Simulation summary

Within r2SCAN+rVV10, an F atom (bonded to Xe, and to Hf of the surface) of intact adsorbed XeF2 on HfO2 (amorphous, 6.7 surface F per nm²) (adsorbed at an areal density of 0.84/nm²) (remark: one small patch, and a learned potential made the glass; the surface is metastable, as it has a lower form; at best metastable, as a reacted form is lower) is found to have a bond length F-Xe of 2.10 Å, a bond length F-Hf (to the surface) of 2.19 Å and a height above the adsorbate-free surface's top heavy atom of -0.5 Å.